Simulation summary

Within transition-state theory on rev-vdW-DF2//r2SCAN+rVV10, H2O adsorbed on a full inhibitor layer of pyridine (bound by pyridine → C5H4N* + ½ H2; 4.7 per nm²) on clean Cu(111) surface (1.48 nm² supercell) (remark: r2SCAN+rVV10 missed its lab check on layers' densities and losses) is found to have a log10 of the molecular desorption rate constant in s⁻¹ at 150 °C of 12.9.

A full inhibitor layer of pyridine (bound by pyridine → pyridine*) on a-Al$_2$O$_3$ (7.2 OH/nm²) (surface cell area 1.11 nm², 0.9 molecules nm⁻²) was studied in transition-state theory on r2SCAN+rVV10 (remark: this method missed its lab check on layers' densities and losses; one more molecule would fit; one patch of a glass that a learned potential made; the slab has a lower form), where its log10 of the molecular desorption rate constant in s⁻¹ at 150 °C equals 1.4, its log10 of the molecular desorption rate constant in s⁻¹ at 250 °C equals 4.4, its log10 of the molecular desorption rate constant in s⁻¹ at 350 °C equals 6.5 and its log10 of the molecular desorption rate constant in s⁻¹ at 450 °C equals 7.9.

Bis(tert-butylimido)bis(dimethylamido)molybdenum adsorbed on a full inhibitor layer of (dimethylamino)trimethylsilane (bound by SiMe3(NMe2) + H* → SiC3H9* + C2H7N; 2.8 per nm²) on a-SiO$_2$ (4.1 OH/nm²) (1.45 nm² supercell) was studied in transition-state theory on optB88-vdW//r2SCAN+rVV10 (remark: not checked against measurements; one patch of a glass that a learned potential made; the slab has a lower form; with estimated vibrations), where its log10 of the molecular desorption rate constant in s⁻¹ at 150 °C equals 9.0, its log10 of the molecular desorption rate constant in s⁻¹ at 250 °C equals 11.1 and its log10 of the molecular desorption rate constant in s⁻¹ at 350 °C equals 12.5.

Tricarbonyl(trimethylenemethane)ruthenium adsorbed on a full inhibitor layer of HCOOH (bound by HCOOH → CHO2* + ½ H2; 7.6 per nm²) on clean Ru(0001) surface (1.57 nm² supercell) was studied in transition-state theory on rev-vdW-DF2//r2SCAN+rVV10 (remark: not checked against measurements; with estimated vibrations), where its log10 of the molecular desorption rate constant in s⁻¹ at 150 °C equals 12.9.